TlLi$_{2}$AsI$_{6}$ in No. 148 ([0001] axis strained uniaxially by +1%) was studied in evGW0@r2SCAN, where its theoretical bandgap energy equals 3.27 eV.

Within LMBJ, GaInBAs$_{3}$ in No. 44 is found to have a theoretical bandgap energy of 0.63 eV.